Task: estimate the PBEsol+SOC result for the (110) surface of TiMn2Al (Fm-3m) (4.2 Å film) (remark: doubtful).
Answer: work function 4.2 eV

Task: estimate the HSE06 result for the (110) surface of La8Ag2Al (C2/m) (4.9 Å film).
Answer: work function 2.8 eV

Q: What does r2SCAN+SOC give for the (11-20) face of yttrium hafnium phosphide (YHfP2) (R-3m, no. 166) (3.8 Å slab)?
A: The work function is 3.3 eV.

Q: What does r²SCAN give for a neutral missing zinc atom in a sheet of zinc indium sulfide (ZnIn2S4) (28-atom supercell) (remark: doubtful)?
A: The work function is 7.1 eV.